Computed values

rev-vdW-DF2 gives Al(C2H5)F2* dissociation to AlF2* + C2H5* on NiAl(100)-Al a Al-C distance in the transition state (breaking bond) of 2.43 Å, a magnitude of the transition state's imaginary frequency (rigid slab) of 34 cm-1, a net Bader charge on the adsorbate in the transition state of -1.31 e and a zero-point correction to the forward barrier of -0.03 eV.